Calculated properties

Calculations on one Ca atom on a perfect, vacancy-free 1T-PtS₂ ML sheet (freestanding) with RPBE on r²SCAN+rVV10 geometries (remark: the same calculation in r2SCAN+rVV10 missed its lab check) yield a binding energy at the most stable site, relative to the free atom (positive = bound) of 2.27 eV and a transition-state energy relative to the isolated atom, for passage through the sheet of 0.89 eV.
With RPBE on rescaled PBEsol geometries, we obtain for the step edge parallel to [1-11] between (110) terraces of MoSi₂ (C11b structure, unreconstructed, one layer high, from the vicinal (3 2 -1) surface with terraces 9.8 Å wide, lowest-energy edge termination in PBEsol at midway chemical potentials, whose least coordinated atom is Si with 5 neighbours, stoichiometric) (remark: the same calculation in r2SCAN+rVV10 missed its lab check) a step energy per repeat unit along the edge of 391 meV and an E_step per unit length of 85.8 meV/Å.
With rev-vdW-DF2, we obtain for CHCHC on Rh(111) with 4.0 preadsorbed I atoms per nm² (1.01 nm² surface supercell) a net QTAIM charge on the adsorbate of -0.48 e, an adsorption-induced work function shift Δφ of -0.08 eV and a highest harmonic wavenumber of the adsorbate of 3013 cm-1.
Calculations on the gas-phase dissociation tBuCOOH⁺ → (CH3)3CCO + OH⁺ (parent molecule: pivalic acid) with ωB97M-V//ωB97X-D3(BJ) (remark: not checked against measurements) yield a dissociation energy (T = 0 K) of 7.76 eV.
With r²SCAN molecular dynamics, we obtain for one impact of a neutral 15 eV Ar atom on Si(100)-(2×1) with Br-saturated dimers (1 Br on each dimer Si) (incident along the normal, on a line that passes 0.93 Å from Br 2.1 Å above the top and 0.70 Å from Si at the top, slab at 0 K) (remark: not checked against measurements; one trajectory, not a mean) a number of the slab's bonds left broken (between the atoms that remain, after relaxing) of 2 and a number of new bonds in the slab (between the atoms that remain, after relaxing) of 2.
With r2SCAN, we obtain for F bound to the Co vacancy in CoSi [P2₁3, No. 198] (nearest neighbors of F: 1 Si) a smallest ħω of the three localized F modes in a rigid host lattice of 23 meV, a second-lowest of the three local vibrational mode energies of F (host atoms fixed) of 29 meV and a vibrational quantum hν of F in a rigid host (stiffest of three modes) of 54 meV.
With RPBE, we obtain for O at the coincidence interface of Cu(111) with O-terminated α-Al2O3(0001) (A = 0.72 nm² per solute, coincidence lattice of 13:4 surface meshes, azimuthal rotation 13.9°, Al₂O₃ strained by -4.2% and -4.2%) (remark: the same calculation in r2SCAN missed its lab check; an idealized interface, with no sites tried inside the Al2O3; the host has moments that may be an artifact; the conductor would break within itself first; the fracture surfaces are metastable; the bare oxygen-rich face may have a lower form) a Rice-Wang change in work of separation per solute atom, solute on the Cu fracture surface (negative if embrittling) of -1.13 eV.
With optB88-vdW//r²SCAN+rVV10, we obtain for the reaction Ru(cymene)(chd) → Ru(cymene)* + chd* (with further changes of bonds; Ru(cymene)(chd) = (1,3-cyclohexadiene)(p-cymene)ruthenium) on bare C54-TiSi2(001) (1.57 nm² cell) (remark: r2SCAN+rVV10 missed its lab check on barriers; a higher saddle may lie on the way; the slab has a lower form) a TS energy relative to separated reactants of -2.46 eV.
Calculations on an O atom (bonded to 2 In and 1 Ga at 1.87 to 2.14 Å) in amorphous 4:2:3 indium-gallium-zinc oxide (quenched structure 2, no defects) with HSE06 on r²SCAN geometries (remark: such values missed their lab check; a learned potential made the glass; the sign means little, as η is near 1) yield a ¹⁷O quadrupole coupling constant (C_Q) of 4.61 MHz.
With CCSD(T) with measured sublimation enthalpies and rev-vdW-DF2's formation energy of the solid, we obtain for the reaction 2 Rh(Me-amd)(CO)2(g) + 9 AlH3(N(CH3)3)(g) → Rh2Al9(s) + 2 CH3NC(CH3)NCH2(g) + 9 N(CH3)3(g) + 4 CO(g) + 29/2 H2(g) (Me-amd: N,N'-dimethylacetamidinate) a reaction enthalpy at 298 K of -1.36 eV.
Calculations on an O atom (bonded to 3 Ga; to 1 In and 2 Ga without the defect; 3.23 Å from the defect) at interstitial H (charge +1; as a hydroxyl; nearest metals Ga at 2.3 Å, Ga at 2.5 Å, In at 2.7 Å, In at 3.1 Å and In at 3.3 Å) in In-Ga-O in the amorphous phase (In:Ga at. ratio 2:1) with r2SCAN (remark: not checked against measurements; a learned potential made the glass; includes a lasting rearrangement of the glass; without the cell's charged background, about 0.2 eV higher per unit of positive charge; with the core hole its sign may differ) yield an initial-state O 1s core-level binding energy shift relative to the O average in the defect-free film of -0.07 eV and an initial-state contribution to the O 1s binding energy shift, referenced to the same atom with no defect present of -0.20 eV.
Calculations on an ordered monolayer of the thiol C18H38S (R-SH → RS* + ½ H2, R = octadecyl) on bare Au(111) (3.92 molecules per nm², 2 per cell) with optB88-vdW on rev-vdW-DF2 geometries (remark: this kind of calculation missed its lab check; without the metal adatoms that real thiolates bind; such changes were mostly too negative; noisy by about 0.05 eV; without the herringbone reconstruction) yield an overlayer-induced change in work function ΔW of -1.42 eV.
Calculations on the reaction O-H* + Ru(tmm)(CO)3 → O-Ru(CO)3(tmm·H)* (Ru(tmm)(CO)3 = tricarbonyl(trimethylenemethane)ruthenium) at a full inhibitor layer of pivalic acid (bound by tBuCOOH + OH* → C5H9O2* + H2O; 2.8 per nm²), less one molecule per cell, on non-crystalline SiO₂ with 4.1 surface OH groups per square nanometer (1.45 nm² surface unit cell) with r²SCAN+rVV10 (remark: an unconfirmed saddle; one patch of a glass that a learned potential made; the slab has a lower form) yield a dTS(H–C), reacting atoms of 1.26 Å, a dTS(Ru–O), reacting atoms of 2.95 Å, a dTS(O–H), reacting atoms of 1.45 Å and a dTS(Ru–C), reacting atoms of 2.57 Å.
With HSE06, we obtain for an O vacancy in amorphous In-Ga-Zn oxide (In:Ga:Zn = 3:1:1) (mean over 4 sites with 3 In around the O site) (remark: a learned potential made the glass; probably too shallow; leaves out levels buried in the valence band; some of its traps are shallow in r2SCAN, and may ionise in a larger cell) an occupied Kohn-Sham defect level with respect to the conduction band edge, charge 0 of -1.22 eV.
Calculations on an O atom (bonded to 4 Zn; 3.13 Å from the defect) at interstitial H (charge -1; as H on metal; nearest metals Zn at 1.7 Å, Zn at 1.8 Å, In at 2.7 Å, Zn at 2.7 Å and Zn at 2.9 Å) in amorphous In-Zn oxide (In:Zn = 1:3) with r2SCAN (remark: not checked against measurements; a learned potential made the glass; usually not the lowest form at this charge; without the cell's charged background, about 0.2 eV higher per unit of positive charge; with the core hole its sign may differ) yield an initial-state O 1s core-level binding energy shift relative to the O average in the defect-free film of 0.02 eV and an initial-state contribution to the O 1s binding energy shift, referenced to the same atom with no defect present of 0.34 eV.
Calculations on the band of the antisymmetric Al-O stretch of OH bonded to three Al (mixed with the skeletal bend at OH bonded to three Al; motion of the slab's own bonds; 7 modes per cell) on chlorinated α-Al2O3(0001), with 5.1 terminal Cl and 5.1 bridging OH per nm² (1.4 nm² supercell) with PBEsol (remark: not checked against measurements) yield an IIR per cell (E ⊥ surface) of 34 km/mol.